Calculations on the band of the Ti-O stretch of O bonded to Mo and Ti (the lower in wavenumber of 2 such; one mode per cell) at the reacting site after the step MoO2Cl2 → MoO2Cl* + Cl* on bare TiN(100) surface (1.2 nm² supercell) with r2SCAN+rVV10 (remark: not checked against measurements; the product may have lower forms) yield an IR band intensity per simulation cell (electric field along the surface normal) of 4.3 km/mol. Calculations on the reaction MoO(acac)2* → MoO(acac)* + acac* on Mo(111) (acac: acetylacetonate) with RPBE//rev-vdW-DF2 (remark: the saddle has no imaginary mode on a rigid slab; the barrier may be far too high, as the path may not begin at the reactant's lowest pose; DFT didn't follow the whole path) yield a reaction barrier measured from the adsorbed reactant of 0.55 eV. Calculations on the reaction SiH3CH3* → SiH2CH3* + H* on Si-terminated IrSi(011) (axes b < a < c) precovered with 2.5 CH2CHCH2 per nm² (1.57 nm² surface supercell) with harmonic transition-state theory on rev-vdW-DF2 (remark: this method missed its lab check on clean surfaces' barriers; any barrier to entering the layer is left out) yield a log10 of the reactive sticking coefficient at 300 °C, neglecting site blocking by the layer of -3.4. Calculations on interstitial H near the interface of SiO2 on relaxed Si0.5Ge0.5(001) (1.0 Å into the amorphous SiO2 from interface 2, bonded to 1 Ge + 1 Si at charge +1, bonded to 1 Si at charge -1) with TASK (remark: one site in one model; a metastable level in HSE06; the same calculation in HSE06 missed its lab check) yield an E(+1/0) − E<sub>V</sub>, with E<sub>V</sub> of Si<sub>0.5</sub>Ge<sub>0.5</sub> of 0.35 eV and an E(0/-1) − E<sub>V</sub>, with E<sub>V</sub> of Si<sub>0.5</sub>Ge<sub>0.5</sub> of 0.48 eV.